Relaxed structures from a DFT study of C on Sb's site at the Al core of the 30° Shockley partial in AlSb (F-43m)

They can include metastable forms and reference structures, such as a clean host or a free molecule. Learned potentials proposed many of the starting structures, and made any amorphous part.

The defect in the dipole's cell (Al288CSb287, charge -1), relaxed in r2SCAN:
576
Lattice="23.3494 -21.4254 1.0394 22.1577 21.4254 -0.9375 0 0 17.4789" pbc="T T T"
Sb 13.611 10.257 -0.405
Al 16.153 11.143 -0.266
Al 31.307 11.12 -0.327
Sb 18.735 6.688 -0.213
Sb 26.325 6.663 -0.174
Al 28.847 7.54 -0.222
Al 21.269 7.563 -0.177
Sb 21.234 10.238 -0.193
Sb 28.8 10.215 -0.238
Al 23.761 11.12 -0.185
Sb 16.178 13.826 -0.241
Al 18.72 14.707 -0.161
Al 26.277 14.683 -0.179
Sb 23.894 3.106 -0.091
Al 18.812 4.014 -0.14
Al 26.417 3.99 -0.111
Sb 23.756 13.797 -0.148
Sb 18.78 17.383 -0.07
Sb 26.296 17.36 -0.097
Al 24.01 0.433 0.036
Al 16.577 0.458 0.046
Al 21.32 18.285 -0.04
Sb 14.12 -0.488 0.136
Al 34.152 3.852 0.202
Al 14.143 -3.172 0.3
Al 29.281 -3.107 0.25
Sb 34.453 -3.891 0.394
Al 11.688 -6.874 0.503
Al 34.441 -6.593 0.514
Sb 11.713 -4.242 0.509
Sb 9.141 -7.646 0.643
Al 6.643 -3.158 0.773
Al 36.973 -2.962 0.899
Sb 6.692 -0.462 0.933
Al 4.24 0.482 1.045
Sb 44.883 -0.46 1.165
Al 42.38 0.452 1.229
Sb 37.095 -0.275 1.34
Sb 4.594 3.141 1.321
Al 7.165 4.011 1.394
Sb 7.232 6.692 1.494
Al 36.986 3.905 1.718
Sb 37.534 6.595 1.674
Al 9.785 7.554 1.699
Sb 12.44 3.075 1.825
Al 32.624 7.606 1.803
Sb 32.574 10.268 1.836
Al 12.343 11.185 1.754
C 35.079 3.303 1.886
Sb 14.913 6.686 1.866
Sb 30.121 6.663 1.942
Sb 17.43 10.254 1.932
Sb 10.435 -0.672 1.998
Al 14.971 4.008 1.951
Al 30.196 3.976 2.017
Sb 22.536 6.672 2.018
Al 17.451 7.575 1.958
Al 25.062 7.551 2.01
Sb 25.02 10.226 1.996
Al 19.967 11.133 1.99
Al 27.541 11.106 1.953
Sb 19.976 13.81 2.026
Sb 27.525 13.779 1.988
Al 22.506 14.698 2.048
Sb 32.901 -0.311 2.097
Sb 20.09 3.117 2.069
Sb 27.677 3.104 2.078
Al 22.619 3.998 2.083
Sb 22.553 17.375 2.139
Al 25.078 18.278 2.116
Sb 25.306 -0.462 2.216
Al 20.246 0.448 2.242
Al 27.819 0.433 2.176
Sb 17.737 -0.449 2.291
Al 12.82 0.447 2.253
Sb 20.363 -18.295 2.401
Al 22.886 -17.39 2.361
Sb 22.979 -14.715 2.444
Al 22.979 -6.702 2.448
Sb 22.928 -4.025 2.373
Al 17.881 -3.123 2.403
Al 25.452 -3.133 2.376
Al 35.071 1.337 2.435
Al 17.883 -13.891 2.515
Al 25.508 -13.82 2.452
Sb 17.939 -11.198 2.538
Sb 25.547 -11.14 2.482
Al 20.456 -10.285 2.487
Al 28.081 -10.242 2.528
Sb 20.458 -7.602 2.467
Sb 28.09 -7.559 2.496
Sb 15.38 -4.033 2.5
Sb 30.616 -3.948 2.471
Al 33.147 -2.961 2.508
Al 15.422 -6.711 2.553
Al 30.626 -6.638 2.572
Al 10.4 -3.288 2.621
Sb 33.164 -11.173 2.685
Al 12.937 -10.294 2.681
Sb 12.923 -7.629 2.714
Sb 35.714 -7.543 2.728
Al 7.881 -6.77 2.844
Sb 7.887 -4.102 2.906
Al 38.255 -6.658 2.96
Sb 38.299 -3.971 3.037
Al 8.157 0.454 3.003
Al 40.868 -3.124 3.157
Sb 3.067 -0.463 3.238
Al 0.57 0.456 3.3
Sb 41.106 -0.457 3.383
Al 38.6 0.426 3.474
Sb 8.494 3.083 3.563
Al 34.167 4.003 3.56
Sb 38.652 3.121 3.698
Al 36.351 7.598 3.845
Al 11.074 3.914 3.942
Sb 11.072 6.62 3.914
Sb 33.867 6.672 3.929
Al 13.609 7.56 4.027
Sb 13.61 10.257 3.965
Al 31.322 11.12 4.041
Sb 31.593 3.137 4.117
Al 28.856 7.553 4.121
Sb 28.806 10.229 4.127
Al 16.148 11.156 4.1
Sb 16.163 13.844 4.122
Sb 16.262 3.115 4.178
Al 18.802 4.004 4.235
Sb 18.729 6.68 4.159
Sb 26.335 6.668 4.191
Al 21.264 7.56 4.196
Sb 21.235 10.237 4.177
Al 23.764 11.122 4.185
Sb 23.768 13.801 4.22
Al 18.708 14.709 4.211
Al 26.292 14.69 4.191
Al 31.55 0.453 4.266
Sb 23.896 3.109 4.278
Al 26.414 3.993 4.254
Sb 18.758 17.385 4.306
Sb 26.34 17.372 4.27
Al 21.295 18.285 4.334
Sb 21.544 -0.453 4.416
Sb 29.053 -0.446 4.392
Al 24.052 0.438 4.394
Al 16.412 0.45 4.444
Sb 24.138 -18.29 4.538
Al 21.665 -3.125 4.549
Al 19.026 -17.405 4.56
Al 26.678 -17.387 4.553
Sb 26.77 -14.71 4.641
Al 21.702 -13.833 4.632
Sb 24.26 -7.58 4.639
Sb 19.154 -4.022 4.584
Sb 26.745 -4.015 4.58
Al 29.274 -3.104 4.617
Sb 13.881 -0.469 4.563
Sb 19.183 -14.729 4.675
Al 29.31 -13.821 4.708
Sb 21.739 -11.153 4.666
Sb 29.355 -11.137 4.725
Al 16.712 -10.268 4.73
Al 24.264 -10.258 4.661
Sb 16.698 -7.594 4.72
Al 19.208 -6.697 4.652
Al 26.791 -6.689 4.665
Al 14.1 -3.142 4.675
Sb 14.212 -11.17 4.831
Al 31.895 -10.24 4.842
Sb 31.917 -7.544 4.779
Sb 34.486 -3.892 4.754
Al 11.629 -6.702 4.881
Al 34.449 -6.594 4.875
Sb 11.592 -4.002 4.894
Sb 9.136 -7.633 5.016
Al 6.709 -3.165 5.139
Al 35.121 0.876 5.075
Al 37.053 -3.072 5.244
Sb 6.969 -0.479 5.244
Al 4.436 0.45 5.376
Sb 44.788 -0.456 5.556
Al 42.281 0.453 5.626
Sb 37.357 -0.443 5.668
Sb 4.623 3.125 5.678
Al 7.183 4.003 5.744
Sb 7.242 6.686 5.85
Sb 35.09 3.346 6.043
Al 37.599 4.083 5.975
Sb 37.623 6.75 6.023
Al 9.79 7.554 6.061
Al 12.341 11.187 6.123
Sb 12.399 3.049 6.22
Sb 14.9 6.668 6.241
Al 32.632 7.535 6.151
Sb 32.59 10.215 6.192
Al 14.95 3.983 6.332
Al 30.258 3.999 6.287
Sb 30.115 6.67 6.298
Al 17.442 7.566 6.327
Sb 17.425 10.248 6.295
Al 27.543 11.098 6.324
Sb 33.009 -0.335 6.401
Sb 20.096 3.118 6.437
Sb 27.725 3.115 6.419
Sb 22.541 6.671 6.386
Al 25.067 7.549 6.375
Sb 25.02 10.223 6.366
Al 19.964 11.127 6.358
Sb 19.978 13.805 6.39
Sb 27.521 13.771 6.365
Al 22.509 14.696 6.412
Al 22.623 3.998 6.453
Sb 22.56 17.374 6.494
Al 25.086 18.283 6.47
Sb 17.766 -0.455 6.593
Sb 25.298 -0.453 6.603
Al 20.267 0.448 6.575
Al 27.806 0.443 6.566
Sb 20.303 -18.29 6.739
Al 22.845 -17.394 6.718
Sb 22.936 -4.011 6.748
Al 25.46 -3.123 6.746
Sb 22.965 -14.717 6.81
Al 25.495 -13.818 6.822
Sb 25.541 -11.139 6.849
Sb 20.473 -7.572 6.842
Al 22.993 -6.685 6.82
Sb 15.382 -4.043 6.84
Sb 30.609 -3.965 6.831
Al 17.882 -3.129 6.757
Al 12.665 0.428 6.807
Al 17.964 -13.8 6.879
Sb 17.978 -11.129 6.911
Al 20.491 -10.246 6.858
Al 28.076 -10.245 6.898
Sb 28.088 -7.563 6.864
Al 15.427 -6.72 6.905
Al 30.625 -6.651 6.939
Al 33.139 -2.986 6.854
Al 12.939 -10.307 7.012
Sb 12.926 -7.642 7.008
Sb 33.164 -11.173 7.05
Sb 35.708 -7.541 7.1
Al 7.876 -6.783 7.227
Al 10.374 -3.285 7.197
Sb 7.866 -4.118 7.316
Al 38.253 -6.677 7.351
Sb 38.295 -3.996 7.454
Al 40.854 -3.125 7.543
Sb 3.108 -0.455 7.528
Al 0.604 0.457 7.609
Al 7.997 0.48 7.56
Sb 10.368 -0.666 7.812
Sb 41.009 -0.449 7.806
Al 38.492 0.484 7.931
Sb 8.451 3.112 7.955
Sb 38.762 3.149 8.16
Al 36.374 7.612 8.233
Al 11.048 3.928 8.325
Al 33.894 4.077 8.333
Sb 11.061 6.629 8.287
Sb 13.609 10.256 8.334
Sb 33.862 6.739 8.365
Al 13.602 7.561 8.396
Al 31.323 11.087 8.397
Sb 16.287 3.117 8.546
Sb 31.423 3.14 8.53
Sb 18.737 6.69 8.528
Al 28.856 7.536 8.499
Sb 21.235 10.238 8.548
Sb 28.807 10.209 8.496
Al 16.152 11.141 8.471
Sb 16.177 13.822 8.495
Al 31.657 0.48 8.573
Sb 23.914 3.11 8.643
Al 18.816 4.016 8.604
Al 26.444 3.989 8.607
Sb 26.335 6.661 8.559
Al 21.272 7.563 8.565
Al 23.764 11.118 8.557
Sb 23.756 13.796 8.593
Al 18.718 14.704 8.577
Al 26.278 14.68 8.562
Sb 26.296 17.358 8.643
Sb 29.135 -0.438 8.731
Sb 18.782 17.38 8.668
Al 21.32 18.283 8.698
Sb 21.505 -0.446 8.794
Al 24.022 0.437 8.771
Al 16.576 0.458 8.787
Sb 24.133 -18.289 8.885
Al 26.678 -17.392 8.901
Sb 26.753 -4.007 8.948
Al 21.655 -3.119 8.918
Sb 14.12 -0.49 8.877
Al 19.117 -17.398 8.981
Sb 26.77 -14.714 8.998
Al 21.716 -13.824 9.009
Sb 21.751 -11.145 9.038
Al 24.273 -10.252 9.034
Sb 24.269 -7.575 9.009
Al 19.198 -6.687 9.025
Al 26.798 -6.684 9.034
Sb 19.14 -4.011 8.956
Al 14.144 -3.174 9.04
Al 29.284 -3.104 8.98
Sb 19.2 -14.717 9.051
Al 29.314 -13.835 9.069
Sb 29.354 -11.148 9.092
Al 16.709 -10.255 9.105
Sb 16.684 -7.581 9.095
Sb 34.461 -3.891 9.13
Sb 14.196 -11.14 9.204
Al 31.894 -10.249 9.21
Sb 31.911 -7.553 9.151
Al 11.69 -6.88 9.243
Al 34.441 -6.595 9.248
Sb 11.714 -4.246 9.249
Sb 9.15 -7.672 9.377
Al 6.644 -3.163 9.516
Al 37.018 -3.049 9.641
Sb 6.689 -0.465 9.674
Al 4.237 0.48 9.782
Sb 44.874 -0.461 9.897
Al 42.368 0.448 9.956
Sb 37.173 -0.392 10.102
Sb 4.579 3.141 10.058
Al 7.154 4.01 10.132
Sb 7.227 6.691 10.233
Al 37.568 4.077 10.387
Sb 37.617 6.74 10.41
Al 9.781 7.552 10.437
Al 12.339 11.182 10.493
Sb 12.439 3.074 10.565
Sb 35.06 3.282 10.588
Sb 14.912 6.686 10.605
Al 32.609 7.595 10.573
Sb 32.581 10.257 10.585
Sb 10.433 -0.675 10.739
Al 14.971 4.008 10.691
Sb 30.113 6.668 10.687
Al 17.451 7.576 10.698
Sb 25.028 10.22 10.736
Sb 17.427 10.255 10.673
Al 19.966 11.133 10.73
Al 27.551 11.097 10.694
Sb 27.53 13.772 10.727
Sb 32.756 -0.44 10.845
Sb 20.107 3.121 10.809
Sb 27.687 3.105 10.815
Al 22.643 3.998 10.825
Al 30.198 3.993 10.752
Sb 22.546 6.671 10.758
Al 25.075 7.545 10.75
Sb 19.974 13.81 10.767
Al 22.504 14.698 10.787
Al 27.84 0.433 10.908
Sb 22.551 17.375 10.879
Al 25.076 18.278 10.855
Sb 25.321 -0.455 10.951
Sb 17.741 -0.446 11.03
Al 12.819 0.445 10.993
Al 20.252 0.451 10.98
Sb 20.378 -18.299 11.142
Al 22.896 -17.395 11.101
Sb 22.936 -4.012 11.11
Al 17.883 -3.121 11.143
Al 25.459 -3.126 11.112
Sb 22.978 -14.718 11.184
Al 25.506 -13.826 11.192
Sb 25.541 -11.148 11.222
Al 20.49 -10.25 11.226
Sb 20.472 -7.575 11.206
Sb 28.072 -7.58 11.235
Al 22.992 -6.686 11.186
Sb 15.382 -4.032 11.24
Sb 30.571 -4.004 11.208
Al 17.966 -13.809 11.254
Sb 17.976 -11.136 11.278
Al 28.073 -10.258 11.267
Al 15.424 -6.71 11.294
Al 30.605 -6.68 11.312
Al 33.098 -3.062 11.255
Sb 33.16 -11.176 11.424
Al 12.944 -10.301 11.425
Al 10.4 -3.292 11.36
Al 35.056 0.746 11.394
Sb 12.926 -7.634 11.456
Sb 35.711 -7.547 11.467
Al 7.89 -6.791 11.583
Sb 7.891 -4.117 11.644
Al 38.261 -6.69 11.712
Al 8.156 0.454 11.741
Sb 38.316 -4.014 11.8
Al 40.878 -3.138 11.903
Sb 3.064 -0.462 11.975
Al 0.567 0.457 12.035
Sb 41.137 -0.471 12.131
Al 38.639 0.404 12.238
Sb 8.49 3.084 12.299
Sb 38.778 3.099 12.527
Al 36.373 7.59 12.629
Al 11.071 3.914 12.68
Sb 11.07 6.62 12.653
Sb 13.608 10.257 12.706
Sb 33.843 6.779 12.771
Al 13.607 7.56 12.766
Al 31.334 11.096 12.806
Al 16.148 11.151 12.848
Sb 16.265 3.115 12.916
Sb 31.45 3.096 12.938
Al 33.907 4.134 12.878
Sb 18.731 6.68 12.897
Sb 26.344 6.663 12.938
Al 28.863 7.547 12.885
Al 21.267 7.56 12.933
Sb 21.236 10.237 12.915
Sb 28.812 10.222 12.874
Al 23.766 11.12 12.922
Sb 16.164 13.837 12.88
Al 26.293 14.688 12.927
Sb 23.923 3.111 13.026
Al 18.806 4.003 12.971
Al 26.452 3.988 13.018
Sb 23.769 13.8 12.958
Al 18.709 14.706 12.955
Sb 26.34 17.371 13.007
Sb 29.029 -0.463 13.145
Al 24.06 0.439 13.131
Al 31.533 0.402 13.063
Sb 18.759 17.382 13.057
Al 21.295 18.285 13.077
Sb 21.55 -0.45 13.153
Al 16.413 0.45 13.183
Sb 24.128 -18.29 13.292
Al 26.671 -17.39 13.298
Sb 19.156 -4.018 13.324
Sb 26.732 -4.024 13.321
Al 21.668 -3.123 13.289
Sb 13.882 -0.47 13.303
Al 19.118 -17.407 13.352
Sb 19.2 -14.725 13.424
Sb 26.766 -14.713 13.383
Al 21.715 -13.829 13.379
Al 29.307 -13.825 13.449
Sb 21.744 -11.149 13.408
Al 24.267 -10.259 13.404
Sb 24.257 -7.582 13.381
Al 19.21 -6.693 13.394
Al 26.785 -6.697 13.406
Al 14.101 -3.143 13.415
Al 29.259 -3.123 13.359
Sb 29.353 -11.142 13.467
Al 16.718 -10.263 13.477
Sb 16.7 -7.59 13.463
Sb 31.914 -7.553 13.522
Sb 34.481 -3.901 13.504
Sb 14.216 -11.175 13.579
Al 31.894 -10.247 13.584
Al 11.63 -6.708 13.623
Al 34.448 -6.602 13.618
Sb 11.593 -4.006 13.633
Sb 9.141 -7.651 13.763
Al 6.71 -3.168 13.873
Al 37.061 -3.085 13.99
Sb 6.967 -0.48 13.98
Al 35.123 0.768 14.019
Al 4.434 0.45 14.113
Sb 44.804 -0.457 14.298
Al 42.303 0.456 14.375
Sb 4.625 3.125 14.419
Sb 37.428 -0.469 14.452
Al 7.183 4.003 14.483
Sb 7.242 6.687 14.591
Al 37.572 4.038 14.756
Sb 37.612 6.714 14.797
Al 9.79 7.555 14.801
Al 12.341 11.187 14.865
Sb 12.399 3.05 14.956
Sb 14.9 6.668 14.979
Al 32.635 7.533 15.024
Sb 17.427 10.245 15.038
Sb 32.589 10.215 14.986
Sb 35.089 3.219 15.1
Al 14.95 3.983 15.068
Sb 22.541 6.67 15.124
Sb 30.116 6.664 15.07
Al 25.066 7.548 15.117
Al 17.443 7.564 15.066
Sb 25.019 10.223 15.105
Al 19.965 11.127 15.097
Al 27.541 11.099 15.066
Sb 19.98 13.804 15.132
Sb 27.52 13.772 15.103
Sb 32.958 -0.388 15.211
Sb 20.097 3.117 15.174
Sb 27.735 3.111 15.216
Al 22.625 3.996 15.19
Al 30.273 3.993 15.161
Al 22.51 14.696 15.15
Sb 22.562 17.374 15.235
Al 25.087 18.283 15.209
Sb 17.766 -0.457 15.332
Sb 25.287 -0.458 15.348
Al 20.268 0.446 15.313
Al 27.792 0.436 15.323
Al 22.851 -17.395 15.492
Sb 22.932 -4.016 15.49
Al 17.882 -3.131 15.498
Al 25.455 -3.128 15.491
Al 12.666 0.429 15.545
Sb 20.314 -18.291 15.555
Sb 22.965 -14.719 15.561
Al 17.951 -13.82 15.625
Al 25.494 -13.821 15.567
Sb 25.537 -11.143 15.594
Al 20.484 -10.256 15.6
Al 28.072 -10.253 15.64
Sb 20.468 -7.58 15.584
Sb 28.078 -7.573 15.606
Al 15.426 -6.722 15.65
Al 22.987 -6.691 15.562
Sb 15.382 -4.045 15.582
Sb 30.586 -3.987 15.574
Al 33.115 -3.031 15.609
Sb 17.971 -11.145 15.654
Al 30.614 -6.667 15.68
Sb 33.164 -11.173 15.794
Al 12.938 -10.312 15.765
Sb 12.925 -7.646 15.751
Sb 35.708 -7.54 15.845
Al 10.374 -3.284 15.935
Al 7.874 -6.778 15.962
Al 38.25 -6.664 16.103
Sb 7.865 -4.115 16.051
Sb 38.282 -3.979 16.219
Al 40.848 -3.118 16.289
Sb 3.114 -0.455 16.269
Al 7.997 0.481 16.296
Al 0.612 0.458 16.354
Sb 10.368 -0.664 16.549
Sb 41.044 -0.445 16.555
Al 38.541 0.5 16.706
Sb 8.455 3.112 16.693
Sb 38.629 3.163 17.019
Sb 11.063 6.63 17.026
Al 36.34 7.589 17.009
Al 11.051 3.929 17.063
Al 13.604 7.562 17.135
Sb 33.893 6.567 17.174
Sb 16.283 3.116 17.283
Al 31.62 0.469 17.376
Sb 31.556 3.134 17.364
Sb 21.496 -0.453 17.535
Sb 29.11 -0.448 17.485
Sb 24.151 -18.29 17.643
Al 26.691 -17.391 17.648
Sb 26.775 -14.713 17.741
Sb 19.135 -4.02 17.697
Sb 26.75 -4.013 17.692
Al 21.649 -3.126 17.66
Al 19.015 -17.407 17.77
Sb 19.18 -14.731 17.801
Al 21.7 -13.834 17.755
Al 29.318 -13.832 17.811
Sb 21.74 -11.156 17.781
Sb 29.356 -11.146 17.834
Al 16.698 -10.273 17.848
Al 24.264 -10.258 17.777
Sb 16.679 -7.595 17.837
Sb 24.263 -7.581 17.751
Al 19.192 -6.697 17.767
Al 26.793 -6.688 17.776
Sb 14.188 -11.16 17.949
Sb 31.911 -7.549 17.893
Al 31.895 -10.245 17.953
